According to mBEEF, the (100) surface of WMoCr [P4/nmm] (9.1 Å film) has a DOS near EF (about ±0.2 eV) of 0.852 states/eV per atom.